Simulation summary

PBEsol at r2SCAN's lattice run on diamond cubic Si (space group Fd-3m, #227), substitutional Se impurity complexed with a N interstitial defect, defect charge +1, Cs point symmetry finished: mean bond length d_N–Si from the defect N to its 3 nearest Si atoms (64-atom host supercell, 1×1×1 k-mesh) = 1.743 Å